Computed values

With DFT (PBE), we obtain for FePdGeSi (P2_1, #4) a mean distance from the Pd site to its 13 nearest neighbours of 2.730 Å.